Calculated properties

hexagonal LuTe in #187 was studied in r2SCAN+rVV10, from the optical spectrum, where its free-carrier plasma energy equals 2.95 eV.
Within r2SCAN, from the optical spectrum, cubic PdTl$_2$ in #225 is found to have a free-carrier plasma energy of 7.04 eV.
hexagonal BaSrMg$_4$ in #186 was studied in r2SCAN, from the optical spectrum, where its free-carrier plasma energy equals 3.07 eV.
Within r2SCAN, from the optical spectrum, L21 Ni$_2$ZnGe is found to have a free-carrier plasma energy of 6.96 eV.